Calculated properties

According to DFT-LDA, LaLuSi2O7 [C2] (remark: doubtful) has a direction-averaged hole mass mh (harmonic mean) of 1.892 m_e.